Computed values

## MgHf3C (Pm-3m)
PET-MAD-S 1.6 (machine-learned potential) results
wavenumber of the lowest-lying optical phonon at the Brillouin zone centre (negative if imaginary): 127.1 cm-1